Computed values

m-O2Zr, Ge_{Zr}-Nb_{Zr} associate, charge -2, spin 1/2, about C1 symmetry, nucleus: Zr with 7 O at 2.05 to 2.28 Å, 3.42 Å from the atom with the most spin by r2SCAN on HSE06 geometries (remark: hardly checked against measurements for such a metal; the isotropic part lacks core polarization; in a test radical the isotropic part was over 25% off the all-electron value) -> axial ⁹¹Zr hyperfine coupling b (A∥ = a + 2b) -0.43 MHz
HfO4Zr (space group Pc), Al_{Hf}-H_{i} associate, polar orthorhombic phase, Hf and Zr in alternate (001) planes, charge -1, spin 1/2, about C1 symmetry, nucleus: Zr with 7 O at 2.06 to 2.48 Å, with the most spin by DD-PBE0 on HSE06 geometries (remark: hardly checked against measurements for such a metal; this charge is never the stable one; the orbital term is left out, and may be large; the isotropic part lacks core polarization) -> axial ⁹¹Zr hyperfine coupling b (A∥ = a + 2b) -17.1 MHz